Computed values

r2SCAN ΔSCF on r2SCAN+rVV10 geometries gives a Ti atom (in C6H16N2Ti; bonded to 2 N, and to 2 O of the surface) of the adsorbed product of the step O-H* + O-Ti(NEtMe)3* → (O)2Ti(NEtMe)2* + HNEtMe (earlier: Ti(NEtMe)4 binds at O-H and loses NEtMe as HNEtMe) on hydroxylated anatase TiO2(001), with 4.7 terminal OH per nm² (coverage 0.78 per nm²) (remark: not checked against measurements; the real surface's full reconstruction is left out; the product may have lower forms; less sure for a transition metal in a compound) a core-level Ti 2p3/2 binding-energy shift (relative to Ti bonded to 4 N in gaseous Ti(NEtMe)4) of 1.35 eV, an initial-state part of the Ti 2p3/2 shift (relative to Ti bonded to 4 N in gaseous Ti(NEtMe)4) of 2.09 eV and a final-state (screening) part of the Ti 2p3/2 shift (relative to Ti bonded to 4 N in gaseous Ti(NEtMe)4) of -0.74 eV.